Calculated properties

| crystal | case | method | remark | quadrupole coupling C_Q of ¹⁷O [MHz] |
|---|---|---|---|---|
| amorphous-phase InGaZnO4 | O atom (bonded to 3 In and 1 Ga; 3.25 Å from the defect) at an O vacancy holding one H (charge -1; as H on metal; the missing O was bonded to 1 In, 2 Ga and 1 Zn; nearest metals Zn at 1.8 Å, Ga at 2.2 Å, Ga at 2.4 Å, In at 2.5 Å and Ga at 2.9 Å) | LAK on r2SCAN geometries | such values missed their lab check; a learned potential made the glass; it may ionize in a larger cell; metals trap two of the electrons, and in HSE06 such forms are almost never as stable as charge +1; includes a lasting rearrangement of the glass | 3.40 |